Simulation summary

We ran DD-r²SCAN on Zn on a lattice site (Zn_C) in cubic diamond (C) (net spin 2 μB at charge 0 and 1 μB at charge -1) (remark: the spin is unsure; such values missed their lab check) and found that its vertical emission energy for radiative electron capture at charge state 0 is 3.34 eV, its vertical excitation energy from the defect level to the CBM, initial charge state -1 is 3.68 eV, its vertical emission energy for radiative capture of a hole by the defect in charge state -1 is 1.90 eV and its E_abs for hole photoemission to the valence band from q = 0 (vertical) is 2.25 eV.
When a Sn–vacancy defect pair (Sn_Ga–V_Zn) in InGaZnO4 (space group P2/m, no. 10) (with its cations ordered, net spin 1 μB at charge +2 and 0 μB at charge +1) is calculated with r²SCAN (remark: one charge is never the lowest (negative U); such energies were too low in their lab check), the vertical emission energy for radiative electron capture at charge state +2 is 0.39 eV and the E_abs for hole photoemission to the valence band from q = +2 (vertical) is 1.40 eV.